First-principles data

| Formula | Space group | System | Theory | Remark | Result |
|---|---|---|---|---|---|
| gas-phase reaction InHEt2 → InEt2 + H | - | - | PBE0-D3(BJ) | not checked against measurements | reaction enthalpy for bond cleavage at 298 K 281.1 kJ/mol; entropy of reaction at 298 K and 1 bar 115 J/(mol K) |
| dried amorphous SiO2, with strained, exposed Si and 1.4 free OH per nm² | - | surface Si atom (bonded to 4 O, and to S of the adsorbate; 1.5 Å below the adsorbate-free surface's top heavy atom) beside intact adsorbed BuSH, coverage 0.69 per nm² | PBEsol ΔSCF on r²SCAN+rVV10 geometries | its lab check passed, but had no case like this; one small patch, and a learned potential made the glass; the surface is metastable, as it has a lower form | Si 2p3/2 XPS binding energy referred to the vacuum level of the surface before adsorption and calibrated to a single measured peak 108.98 eV; Si 2p3/2 BE shift from the substrate signal 0.41 eV |
| aqueous oxidation of the Si-Si bond of Si(GeH3)2(OH)-SiH3 (a cluster model of SiGe) by HO2⁻ | - | with 3 extra water molecules treated explicitly, 1 mol L⁻¹ etchant, oxidation via a multistep mechanism | ωB97M-V/SMD//B3LYP-D4 | this method missed its lab check | gas-phase electronic term ΔE‡_gas of the Gibbs energy of activation at 25 °C 7.7 kJ/mol; solvation part of ΔG<sub>act</sub> (continuum model, T = 25 °C) 33.6 kJ/mol; zero-point component ΔE<sub>ZPE</sub> of the Gibbs activation energy at 25 °C -3.0 kJ/mol; thermal correction to ΔH‡ at 25 °C (ZPE not included) -2.2 kJ/mol; -TΔS term in the Gibbs free energy barrier at 25 °C 8.7 kJ/mol |
| (001) face of bare monoclinic HfO<sub>2</sub> | - | ordered monolayer of the thiol C12H26S (R-SH → RS* + H*, R = dodecyl, H* on a surface anion), packing density 3.79 molecules/nm², 1 per supercell | rev-vdW-DF2 | not checked against measurements | grafting energy per molecule from the vapour onto the ungrafted surface (favourable when negative) -2.48 eV; grafting energy per unit area from the vapour onto the ungrafted surface (negative = favourable) -9.4 eV/nm² |
| wurtzite AlN with Sc on 41.7% of the cation sites, with the dopants filling whole columns along c | - | stress-free, Al28Sc20N48 cell, uniform polarization reversal through the layered hexagonal structure | r²SCAN+rVV10 | - | c-axis spontaneous polarization, half the polarization change on switching 100.3 μC/cm²; average relative displacement of anions and cations on polarization reversal 0.967 angstrom; effective charge per anion over the polarisation reversal path -3.04 e |
| a rearranged form of amorphous InGaZnO4 with OH, after adsorbing 6.9 HCl per nm² | - | 1.16 nm² cell | r²SCAN+rVV10 | a rebuilt layer, which a real surface needn't reach; from a provisional projection; one patch of a glass that a learned potential made | initial-state average ICOHP of the back bonds to O left unbroken, for surface Zn that gains 1 added Cl neighbours -1.66 eV; ICOHP_avg,after of retained Zn–O back bonds for surface Zn coordinated by 1 added Cl -1.62 eV |
| single gallium atom substituted into the palladium lattice 4.5 Å beneath the (111) face | - | - | rev-vdW-DF2 | this method missed its lab check on pure metals | substitution energy E<sub>sub</sub> with GaH<sub>3</sub> gas minus 3/2 H<sub>2</sub> as the Ga reservoir and solid Pd as the Pd reservoir -3.57 eV |
| gas-phase dissociative electron attachment e⁻ + Cu(thd) → Cu + thd⁻ | - | thd: 2,2,6,6-tetramethyl-3,5-heptanedionato | ωB97M-V//ωB97X-D3(BJ) | not checked against measurements | thermochemical threshold at 0 K 0.65 eV |
| Σ15 (5-12)[11-2] symmetric tilt grain boundary in diamond-cubic Si | - | - | DFT (PBEsol) | not checked against measurements; may depend on the cell's size | specific grain boundary energy 0.698 J/m^2 |
| B_Si in RhSi(011) (MnP type, Si termination, depth 2.6 Å) | - | shortest axis b, longest axis c | rev-vdW-DF2 | this method missed its lab check on pure metals | substitution energy E<sub>sub</sub> with BH<sub>3</sub> gas minus 3/2 H<sub>2</sub> as the B reservoir and solid Si as the Si reservoir 0.71 eV; segregation energy ΔE<sub>seg</sub> referenced to a like site 4.2 Å beneath the surface (negative values favour this site) -0.08 eV |
| zinc blende GaN with Sc on 50% of the cation sites | - | stress-free, one quasi-random Ga24Sc24N48 cell | HSE06 on r²SCAN+rVV10 geometries | not checked against measurements | ΔE<sub>v</sub> relative to wurtzite (anion alignment) -0.20 eV; conduction band minimum relative to that of the wurtzite phase, anion-aligned 0.13 eV |
| step in which adsorbed CH<sub>3</sub>C(CH<sub>2</sub>)N and adsorbed O react to give adsorbed CH<sub>3</sub>C(CH)N and adsorbed OH on Mo(321) | - | - | r²SCAN+rVV10//rev-vdW-DF2 | not checked against measurements | reaction energy for separately adsorbed reactants and products 0.23 eV |
| gas-phase reaction Hf(MeCp)(NMe2)3 → Hf(MeCp)H(NMe2)2 + MeN=CH2 | - | - | ωB97M(2)//PBE0-D3(BJ) | not checked against measurements | reaction enthalpy at 298 K 181.5 kJ/mol |
| reaction Ni(tmeda)Cl2(g) + 5/2 SiH3CH3(g) → NiSi2(s) + tmeda(g) + 1/2 SiCl4(g) + 5/2 H2(g) + 5/2 CH4(g) | - | tmeda: tetramethylethylenediamine | ωB97M-V with measured sublimation enthalpies and rev-vdW-DF2's formation energy of the solid | this method missed its lab check | Δ<sub>r</sub>H(298 K) -2.24 eV |
| Ru(PhEt) adsorbed on Ru(0001) | - | PhEt: ethylbenzene | rev-vdW-DF2 | - | total net Bader charge summed over the adsorbate atoms 0.20 e; adsorption-induced work function shift Δφ for a surface area of 1.02 nm² per adsorbate -1.32 eV; highest harmonic vibrational frequency of the adsorbate 3114 cm⁻¹ |
| ordinary Si–Si bond in the vicinity of the Si(001)/SiO<sub>2</sub> interface | - | 0.2 Å into the amorphous SiO2 from interface 2, total charge 0, reaction: Si-Si + H2O → Si-OH + H-Si | HSE06 hybrid DFT | one path at one site in one model; the bonds that change differ from those named; an end point may not be fully relaxed; not checked against measurements | ΔE‡ (forward) 2.37 eV; E<sub>TS</sub> − E<sub>FS</sub> 1.94 eV; energy of reaction (final minus initial state) 0.44 eV |
| TaSi2 | P6222 | Mn on Si's site, rich limits set by the pure elements or spontaneous vacancies, ignoring other compounds | r2SCAN meta-GGA | not checked against measurements | dissolution energy of Mn from bulk Mn (Ta-rich) 0.14 eV; dissolution energy of Mn from bulk Mn (Si-rich) 0.83 eV |
| reactant complex of the gas-phase ligand exchange Ni(CH2CHCH2)Cp + AlI3 → NiCpI + Al(CH2CHCH2)I2 | - | singlet spin state | r²SCAN-D4//ωB97X-D3(BJ) | not checked against measurements | enthalpy at 298 K with respect to the infinitely separated reactants -46.0 kJ/mol |
| gaseous Mo(C6H6)2 | - | 10 Pa in 100 Pa of N2 | unimolecular rate theory on CCSD(T)//PBE0-D3(BJ) | the same calculation in ωB97M-V missed its lab check on main-group rates | log10(k<sub>max</sub> / s⁻¹) for total one-step unimolecular decomposition at 100 °C, with k<sub>max</sub> an upper bound -32.1; log10(k<sub>max</sub> / s⁻¹) for total one-step unimolecular decomposition at 200 °C, with k<sub>max</sub> an upper bound -21.3; log10(k<sub>max</sub> / s⁻¹) for total one-step unimolecular decomposition at 300 °C, with k<sub>max</sub> an upper bound -14.3; log10(k<sub>max</sub> / s⁻¹) for total one-step unimolecular decomposition at 400 °C, with k<sub>max</sub> an upper bound -9.4; lower bound on the temperature at which the total one-step unimolecular decomposition rate reaches 0.01 s⁻¹ 645 °C |
| Ir(EtCp)(cod) adsorbed on Ir(211) | - | cod: 1,5-cyclooctadiene | r²SCAN+rVV10//rev-vdW-DF2 | the same calculation in rev-vdW-DF2 missed its lab check on binding energies | harmonic Gibbs free energy of adsorption at 10 Pa and 200 °C -3.62 eV; harmonic Gibbs free energy of adsorption at 10 Pa and 300 °C -3.28 eV; harmonic Gibbs free energy of adsorption at 10 Pa and 400 °C -2.94 eV |
| Hf<sub>0.5</sub>Zr<sub>0.5</sub>O<sub>2</sub> (Pca2₁) doped with Sn at 6.25% of the cation sublattice | - | 0 GPa, one Hf<sub>15</sub>Zr<sub>15</sub>Sn<sub>2</sub>O<sub>64</sub> quasirandom supercell, spatially uniform +P to −P switching, cross-plane oxygen motion through Pbcm | HSE06 on r²SCAN+rVV10 geometries | not checked against measurements | polarization switching barrier 180.8 meV per formula unit |
| zinc-blende SiGe | F-43m | P on Si's site next to interstitial H, an ordered alloy, charge +1, spin 1/2, about C3v symmetry, nucleus: P with 1 H at 1.50 Å and 3 Ge at 2.37 to 2.38 Å, part of the defect, 3.35 Å from the atom with the most spin | DD-PBE0 on HSE06 geometries | this charge is never the stable one; the isotropic part lacks core polarization | isotropic hfcc a(³¹P) 373 MHz; axial hyperfine parameter b of phosphorus-31 (with A∥ = a + 2b) 73.1 MHz |
| Hf(OtBu)4 adsorbed on W(110), with half a layer of O in threefold hollows (2×1) | - | molecular adsorbate, areal density 0.59 nm⁻² | rev-vdW-DF2 | not checked against measurements; at best metastable, as a reacted form is lower in r2SCAN+rVV10 | adsorption energy, negative when adsorption is favourable -0.89 eV |
| non-crystalline Ga-Zn oxide of metal composition Ga:Zn = 5:1 | - | Ga atom (bonded to 6 O; to 5 O without the defect; 3.56 Å from the defect) at interstitial H (charge -1; as H on metal; nearest metals Ga at 1.5 Å, Ga at 2.0 Å, Ga at 3.2 Å, Zn at 3.3 Å and Ga at 3.6 Å) | LAK on r²SCAN geometries | such values missed their lab check; a learned potential made the glass; usually not the lowest form at this charge; includes a lasting rearrangement of the glass | gallium-71 quadrupolar coupling C_Q 18.9 MHz |